First-principles data

Formula, Space group, Method, Result, experimental value
orthorhombic MoSeTe, "Pnma, #62", PET-OMat-S+D3(BJ) (machine-learned potential), shear modulus (Hill average) 31.77 GPa; Young's modulus (Hill average) 79.69 GPa; Poisson's ratio (Hill average) 0.254, -
cubic perovskite CsCdBr3, Pm-3m, PET-OMat-S (machine-learned potential), shear modulus (Hill average) 11.49 GPa; Young's modulus (Hill average) 29.93 GPa; elastic constant C11 44.40 GPa; elastic constant C12 15.60 GPa; elastic constant C44 9.88 GPa; Poisson's ratio (Hill average) 0.302, "CsCdBr3 (P63/mmc): shear modulus = 4.5 GPa (single crystal, G44=G55, approximate)"
Li4Zn4AsP3, P-43m, PET-OMat-S (machine-learned potential), shear modulus (Hill average) 54.38 GPa; Young's modulus (Hill average) 123.7 GPa; highest zone-centre vibration of the computed cell 394.5 cm⁻¹; energy of mixing from LiZnP and LiZnAs in the F-43m structure 3.987 meV/atom; Poisson's ratio (Hill average) 0.137; longitudinal speed of sound in a polycrystal 5.770 km/s, -
monoclinic InGaSeTe, "Pm, #6", PET-OMat-S+D3(BJ) (machine-learned potential), shear modulus (Hill average) 14.44 GPa; Young's modulus (Hill average) 36.95 GPa; Poisson's ratio (Hill average) 0.280, -
Zn3CdSe4, I-42m, r2SCAN+D4, shear modulus (Hill average) 16.12 GPa; Young's modulus (Hill average) 39.86 GPa, -
triclinic Y₂TaNbO₈, "P1, #1", MACE-MPA-0 (machine-learned potential), shear modulus (Hill average) 70.83 GPa; Young's modulus (Hill average) 182.7 GPa; highest zone-centre vibration of the computed cell 742.8 cm⁻¹; energy of mixing from YNbO4 and YTaO4 in the P21 structure -0.131 meV/atom; Poisson's ratio (Hill average) 0.290; longitudinal speed of sound in a polycrystal 6.084 km/s, -
Sn2S3Se, R-3m, DFT (r2SCAN), shear modulus (Hill average) 28.05 GPa; Young's modulus (Hill average) 69.14 GPa; elastic constant C11 82.37 GPa; elastic constant C12 23.43 GPa; elastic constant C13 20.48 GPa; elastic constant C33 94.69 GPa, -
SnGe2S2O4, P1, MACE-MPA-0+D3(BJ) (machine-learned potential), shear modulus (Hill average) 17.86 GPa; Young's modulus (Hill average) 46.13 GPa; highest zone-centre vibration of the computed cell 786.1 cm⁻¹; energy of mixing from SnGe2O6 and SnGe2S6 in the C2 structure 20.98 meV/atom; Poisson's ratio (Hill average) 0.291; longitudinal speed of sound in a polycrystal 3.841 km/s, -